DFT results

r2SCAN on r2SCAN+rVV10 geometries run on densified amorphous SiO2, one He atom, at one cell's bottleneck, in a ring of 10 Si and 10 O atoms, centred 1.9 Å from the nearest atom of the undisturbed glass, closest contact He to O 2.16 Å (remark: not checked against measurements; the glass is a bond-switching model) finished: permeation energy barrier ΔE_perm (top of the easiest pathway through the glass, with the free gas as zero) = 0.54 eV, Ea for diffusion (highest transition state on the easiest route through the glass vs. the most stable site) = 0.52 eV